Computed values

Task: estimate the r²SCAN + T-matrix and Boltzmann transport result for a Fe(C) center in 4H-SiC (4H polytype, quasi-cubic (k) C site, charge +2, 2 unpaired electrons, Fe relaxed off the site, no free-carrier scattering, 1e20 defects/cm³, 300 K, relaxation-time approximation) (remark: this method missed its lab check on dopants that give free carriers; the defect's scattering is probably a little low; leaves out scattering by the defect's spin or reorientation; may not be converged in the phonon mesh).
Answer: ν at 50% cumulative κL 2.4 THz and phonon mean free path Λ corresponding to a normalized cumulative thermal conductivity of 50% 2300 nm

Task: estimate the PBEsol (partly with r²SCAN force constants) + T-matrix and Boltzmann transport result for interstitial H in C (Fd-3m) (charge -1, no free-carrier scattering, 1e20 defects/cm³, 300 K, relaxation-time approximation) (remark: the same calculation in r2SCAN missed its lab check on dopants that give free carriers; from a small supercell, whose images affect the defect strongly).
Answer: ν at 50% cumulative κL 8.0 THz and phonon mean free path Λ corresponding to a normalized cumulative thermal conductivity of 50% 880 nm

Q: What does PBEsol (partly with r²SCAN force constants) + T-matrix and Boltzmann transport give for a Ru(Al) center in wurtzite AlN (P6₃mc, hexagonal) (+1 charge state, 1 × 10²⁰ defects per cm³, at 300 K within the relaxation time approximation, excluding scattering by free carriers) (remark: the same calculation in r2SCAN missed its lab check on dopants that give free carriers; the defect's scattering is probably a little low; from a small supercell, whose images affect the defect strongly)?
A: The ν at 50% cumulative κL is 5.9 THz and the phonon mean free path Λ corresponding to a normalized cumulative thermal conductivity of 50% is 65 nm.

Q: What does HSE06 (partly with r²SCAN force constants) + T-matrix and Boltzmann transport give for Sb on Ga's site in zinc-blende GaAs (F-43m) (neutral, 1e20 defects/cm³, 300 K, relaxation-time approximation) (remark: the same calculation in r2SCAN missed its lab check; rough, as its electronic state depends on the k-points; the force constants are rough)?
A: The ν at 50% cumulative κL is 2.7 THz and the phonon mean free path Λ corresponding to a normalized cumulative thermal conductivity of 50% is 62 nm.

Q: What does r²SCAN + T-matrix and Boltzmann transport give for oxygen vacancies in ZnInGaO₄ (R3m, rhombohedral) (ordered structure, O site coordinated by 1 Ga and 3 In, +2 charge state, electron-phonon scattering neglected, defect concentration 1×10²⁰ cm⁻³, T = 300 K, RTA) (remark: this method missed its lab check on dopants that give free carriers; the defect's scattering is probably a little low; the real, disordered material conducts heat much less well; a lower structure may have been missed; this charge state may not be the stable one)?
A: The ν at 50% cumulative κL is 1.4 THz and the phonon mean free path Λ corresponding to a normalized cumulative thermal conductivity of 50% is 240 nm.

Q: What does r²SCAN + T-matrix and Boltzmann transport give for an Ir(Si) center in Si-I (+1 charge state, 1 × 10²⁰ defects per cm³, at 300 K within the relaxation time approximation, excluding scattering by free carriers) (remark: this method missed its lab check on dopants that give free carriers)?
A: The ν at 50% cumulative κL is 3.5 THz and the phonon mean free path Λ corresponding to a normalized cumulative thermal conductivity of 50% is 79 nm.

Task: estimate the PBEsol (partly with r²SCAN force constants) + T-matrix and Boltzmann transport result for a Niᵢ center in zinc-blende GeSi (F4̄3m, cubic) (RTA, T = 300 K, defect concentration 1×10²⁰ cm⁻³, charge state 0, ordered model) (remark: the same calculation in r2SCAN missed its lab check; the real, disordered material conducts heat much less well; rough, as an atom is too loosely held to be harmonic).
Answer: ν at 50% cumulative κL 1.3 THz and phonon mean free path Λ corresponding to a normalized cumulative thermal conductivity of 50% 910 nm

Q: What does r²SCAN + T-matrix and Boltzmann transport give for As on Hf's site in monoclinic HfO2 (P21/c) (charge -1, no free-carrier scattering, 1e20 defects/cm³, 300 K, relaxation-time approximation) (remark: this method missed its lab check on dopants that give free carriers; the defect's scattering is probably a little low; the host's anharmonic force constants fit less well than usual)?
A: The ν at 50% cumulative κL is 2.2 THz and the phonon mean free path Λ corresponding to a normalized cumulative thermal conductivity of 50% is 41 nm.

Task: estimate the r²SCAN + T-matrix and Boltzmann transport result for C on Ga's site in α-Ga2O3 (R-3c) (charge +1, C relaxed off the site, no free-carrier scattering, 1e20 defects/cm³, 300 K, relaxation-time approximation) (remark: this method missed its lab check on dopants that give free carriers; the defect's scattering is probably a little low).
Answer: ν at 50% cumulative κL 2.3 THz and phonon mean free path Λ corresponding to a normalized cumulative thermal conductivity of 50% 67 nm

Task: estimate the PBEsol (partly with r²SCAN force constants) + T-matrix and Boltzmann transport result for a P(As) center in zinc-blende AlAs (neutral defects, 1 × 10²⁰ cm⁻³, 300 K, RTA) (remark: the same calculation in r2SCAN missed its lab check).
Answer: ν at 50% cumulative κL 1.7 THz and phonon mean free path Λ corresponding to a normalized cumulative thermal conductivity of 50% 420 nm

Q: What does PBEsol (partly with r²SCAN force constants) + T-matrix and Boltzmann transport give for a Co(Mg) center in MgO (Fm3̄m, cubic) (+1 charge state, 1 × 10²⁰ defects per cm³, at 300 K within the relaxation time approximation, excluding scattering by free carriers) (remark: the same calculation in r2SCAN missed its lab check on dopants that give free carriers; the defect's scattering is probably a little low)?
A: The ν at 50% cumulative κL is 6.0 THz and the phonon mean free path Λ corresponding to a normalized cumulative thermal conductivity of 50% is 31 nm.

Task: estimate the PBEsol (partly with r²SCAN force constants) + T-matrix and Boltzmann transport result for a La(Ga) center in wurtzite GaN (P6₃mc, hexagonal) (neutral defects, 1 × 10²⁰ cm⁻³, 300 K, RTA) (remark: the same calculation in r2SCAN missed its lab check; from a small supercell, whose images affect the defect strongly).
Answer: ν at 50% cumulative κL 3.6 THz and phonon mean free path Λ corresponding to a normalized cumulative thermal conductivity of 50% 140 nm